First-principles data

1. O6Pb2SnZr (space group No. 146): DFT-PBEsol hole conductivity effective mass (directional harmonic mean) 1.089 m0, Hill shear modulus 64.36 GPa, Hill Young's modulus EH 165.1 GPa, ω_max(Γ) of the simulation cell 752.5 1/cm, mixing energy relative to PbSnO3 and PbZrO3 in the R3c structure -17.71 meV/atom, Poisson's ratio (Voigt–Reuss–Hill average) 0.283
2. CoCrP2 (space group No. 26), neutral O interstitial (O_{i}), 32-atom supercell, referenced to the pure elements: DFT-r2SCAN (remark: doubtful) energy of formation 1.27 eV